PBEsol ΔSCF on HSE06 geometries gives an In atom (bonded to 5 O at 2.08 to 2.15 Å; 3.3 Å from the defect's centre; 1.4 Å into the amorphous In2O3 from the interface) at an O vacancy with 2 La in place of 2 Hf beside it (charge +2; 1.5 Å into the amorphous HfO2 from the interface) in a stack of amorphous In$_{2}$O$_{3}$ capped with amorphous HfO$_{2}$ (remark: atoms' shifts narrowly missed their lab check; one small model of the interface; includes a wider rearrangement of the stack) an In 3d chemical shift relative to the same atom in the absence of the defect of 0.26 eV, an initial-state In 3d binding energy shift relative to the same atom in the defect-free structure of 0.28 eV and an In 3d chemical shift due to final-state effects, relative to the same atom in the defect-free system of -0.02 eV.

LAK ΔSCF on r2SCAN geometries predicts that an In atom (with a share of the trapped electrons; neighbours O at 2.15, 2.20, 2.22 and 2.28 Å; nearest metal Zn at 2.74 Å; 2.74 Å from the defect) at an O vacancy holding one H (charge -1; as H on metal; the missing O was bonded to 1 In and 3 Zn; nearest metals Zn at 1.8 Å, Zn at 2.0 Å, Zn at 2.2 Å, In at 2.7 Å and Zn at 3.0 Å) in amorphous In-Zn oxide (In:Zn = 1:5) (remark: not checked against measurements; a learned potential made the glass; it may ionize in a larger cell; metals trap two of the electrons, and in HSE06 such forms are almost never as stable as charge +1; includes a lasting rearrangement of the glass; without the cell's charged background, about 0.2 eV higher per unit of positive charge) has a ΔE$_{B}$(In 3d) with respect to the pristine-film In average of -0.43 eV.